First-principles data

With the study of adsorption in HSE06+D4 (starting from r2SCAN's structures), we obtain for the (100) surface of FeGa3O6 (P21/m) (slab: large) a ΔE_ads(OOH) at the HSE06-D4 level of 4.32 eV, a ΔE_ads(H2O) at the HSE06-D4 level of -0.66 eV and a HSE06+D4 adsorption energy difference (OOH minus H2O) of 4.99 eV.